reaction HfH(NH2)CpCl2* → HfHCpCl2* + NH2* on Hf/N-terminated HfN(100) by rev-vdW-DF2 -> Hf-N distance in the transition state (breaking bond) 3.00 Å, magnitude of the transition state's imaginary frequency (rigid slab) 201 cm-1, net Bader charge on the adsorbate in the transition state -1.19 e, zero-point correction to the forward barrier -0.02 eV